Calculations on trigonal Zn8Ca3Sr (space group #156) with r2SCAN meta-GGA yield an average net Bader charge per Sr atom of 1.21 e, an average net Bader charge per Ca atom of 1.29 e and an average net Bader charge per Zn atom of -0.64 e. With r2SCAN meta-GGA, we obtain for Rb3GdSb2O6 (space group P-3m1) an average net Bader charge per Rb atom of 0.83 e, an average net Bader charge per Gd atom of 2.21 e, an average net Bader charge per Sb atom of 1.71 e and an average net Bader charge per O atom of -1.35 e. Calculations on Ni3Cu3Zn2 (space group Pmmm) with r2SCAN meta-GGA yield an average net Bader charge per Ni atom of -0.15 e, an average net Bader charge per Cu atom of -0.04 e and an average net Bader charge per Zn atom of 0.29 e. With r2SCAN meta-GGA, we obtain for rhombohedral Pt2NiSc4 (space group #166) an average net Bader charge per Sc atom of 1.57 e, an average net Bader charge per Ni atom of -1.06 e and an average net Bader charge per Pt atom of -2.62 e. Calculations on rhombohedral C6H12PON3 (space group #160) with r²SCAN+rVV10 yield an average net Bader charge per C atom of 0.15 e, an average net Bader charge per H atom of 0.06 e, an average net Bader charge per P atom of 3.08 e, an average net Bader charge per O atom of -1.53 e and an average net Bader charge per N atom of -1.05 e. With r2SCAN meta-GGA, we obtain for monoclinic Ca3TeO6 (space group #14) an average net Bader charge per Ca atom of 1.60 e, an average net Bader charge per Te atom of 3.43 e and an average net Bader charge per O atom of -1.37 e. Calculations on Sr3LaSi8 (space group P-4m2) with r2SCAN meta-GGA yield an average net Bader charge per Sr atom of 1.34 e, an average net Bader charge per La atom of 1.46 e and an average net Bader charge per Si atom of -0.68 e. Calculations on cubic YbH2 (space group #225) with r2SCAN meta-GGA yield an average net Bader charge per Yb atom of 1.54 e and an average net Bader charge per H atom of -0.77 e. With r2SCAN meta-GGA, we obtain for cubic In14Co7Zr9 (space group #225) an average net Bader charge per Zr atom of 1.40 e, an average net Bader charge per Co atom of -1.17 e and an average net Bader charge per In atom of -0.32 e. Calculations on tetragonal VAmSrO4 (space group #107) with r²SCAN+U yield an average net Bader charge per Sr atom of 1.58 e, an average net Bader charge per Am atom of 1.86 e, an average net Bader charge per V atom of 2.00 e and an average net Bader charge per O atom of -1.36 e. With r2SCAN meta-GGA, we obtain for tetragonal MgLa2P2 (space group #127) an average net Bader charge per La atom of 1.48 e, an average net Bader charge per Mg atom of 0.83 e and an average net Bader charge per P atom of -1.90 e. With r2SCAN meta-GGA, we obtain for monoclinic Pt2Rh2Ni5 (space group #12) an average net Bader charge per Ni atom of 0.24 e, an average net Bader charge per Rh atom of -0.08 e and an average net Bader charge per Pt atom of -0.52 e. Calculations on C8H10ClN3O2 (space group P-1) with r²SCAN+rVV10 yield an average net Bader charge per C atom of 0.56 e, an average net Bader charge per H atom of 0.29 e, an average net Bader charge per O atom of -1.25 e, an average net Bader charge per N atom of -1.34 e and an average net Bader charge per Cl atom of -0.78 e. Calculations on orthorhombic AlLi5Cl8 (space group #65) with r2SCAN meta-GGA yield an average net Bader charge per Li atom of 0.91 e, an average net Bader charge per Al atom of 2.47 e and an average net Bader charge per Cl atom of -0.88 e. With r²SCAN+U+rVV10, we obtain for monoclinic FeBi2F8 (space group #12) an average net Bader charge per Bi atom of 2.29 e, an average net Bader charge per Fe atom of 1.64 e and an average net Bader charge per F atom of -0.78 e. Calculations on C15H18ClIN2O2Pt (space group P-1) with r²SCAN+rVV10 yield an average net Bader charge per Cl atom of -0.51 e. Calculations on monoclinic C16H16Cl2O2Sn (space group #9) with r²SCAN+rVV10 yield an average net Bader charge per Sn atom of 1.83 e, an average net Bader charge per H atom of 0.05 e, an average net Bader charge per C atom of 0.02 e, an average net Bader charge per O atom of -1.28 e and an average net Bader charge per Cl atom of -0.22 e. Calculations on monoclinic Ga17Zn11Ag (space group #8) with r2SCAN meta-GGA yield an average net Bader charge per Ag atom of -0.33 e, an average net Bader charge per Zn atom of 0.01 e and an average net Bader charge per Ga atom of 0.01 e. Calculations on rhombohedral Zr2Ba3S6 (space group #167) with r²SCAN+rVV10 yield an average net Bader charge per Ba atom of 1.45 e, an average net Bader charge per Zr atom of 1.92 e and an average net Bader charge per S atom of -1.36 e. Calculations on tetragonal Zr3Sb5 (space group #118) with r2SCAN meta-GGA yield an average net Bader charge per Zr atom of 1.39 e and an average net Bader charge per Sb atom of -0.84 e. Calculations on RaYbAgS3 (space group C2/m) with r2SCAN meta-GGA yield an average net Bader charge per Ag atom of 0.44 e, an average net Bader charge per Ra atom of 1.50 e, an average net Bader charge per Yb atom of 1.83 e and an average net Bader charge per S atom of -1.26 e. With r2SCAN meta-GGA, we obtain for Cs2LiH3 (space group Cmcm) an average net Bader charge per Cs atom of 0.76 e, an average net Bader charge per Li atom of 0.87 e and an average net Bader charge per H atom of -0.80 e. Calculations on orthorhombic BiAu4Pd3 (space group #71) with r2SCAN meta-GGA yield an average net Bader charge per Pd atom of -0.05 e, an average net Bader charge per Au atom of -0.15 e and an average net Bader charge per Bi atom of 0.77 e. Calculations on cubic PtBaSi (space group #198) with r2SCAN meta-GGA yield an average net Bader charge per Ba atom of 1.28 e, an average net Bader charge per Pt atom of -1.81 e and an average net Bader charge per Si atom of 0.53 e. Calculations on cubic GaNbMn2 (space group #225) with r2SCAN meta-GGA yield an average net Bader charge per Mn atom of 0.09 e, an average net Bader charge per Nb atom of 0.40 e and an average net Bader charge per Ga atom of -0.57 e. With r²SCAN+rVV10, we obtain for Ba3InSe4Cl (space group I4/mcm) an average net Bader charge per Ba atom of 1.49 e, an average net Bader charge per In atom of 1.14 e, an average net Bader charge per Se atom of -1.19 e and an average net Bader charge per Cl atom of -0.84 e. Calculations on Mg8NiAu2 (space group C2/m) with r2SCAN meta-GGA yield an average net Bader charge per Mg atom of 1.44 e, an average net Bader charge per Ni atom of -4.27 e and an average net Bader charge per Au atom of -3.62 e. Calculations on monoclinic Mo2LiSbO8 (space group #15) with r2SCAN meta-GGA yield an average net Bader charge per Li atom of 0.92 e, an average net Bader charge per Mo atom of 2.82 e, an average net Bader charge per Sb atom of 2.03 e and an average net Bader charge per O atom of -1.07 e. With r2SCAN meta-GGA, we obtain for orthorhombic In5NbSc6 (space group #65) an average net Bader charge per Sc atom of 1.35 e, an average net Bader charge per Nb atom of -1.16 e and an average net Bader charge per In atom of -1.39 e. With r²SCAN+rVV10, we obtain for C11H15FN2O5 (space group C2) an average net Bader charge per C atom of 0.67 e, an average net Bader charge per H atom of 0.12 e, an average net Bader charge per O atom of -1.17 e, an average net Bader charge per N atom of -1.30 e and an average net Bader charge per F atom of -0.68 e. With r2SCAN meta-GGA, we obtain for NaLi3Si6 (space group Pnma) an average net Bader charge per Na atom of 0.82 e, an average net Bader charge per Li atom of 0.86 e and an average net Bader charge per Si atom of -0.57 e. Calculations on tetragonal V4InCuS8 (space group #119) with r2SCAN meta-GGA yield an average net Bader charge per Cu atom of 0.60 e, an average net Bader charge per In atom of 1.35 e, an average net Bader charge per V atom of 1.52 e and an average net Bader charge per S atom of -1.00 e.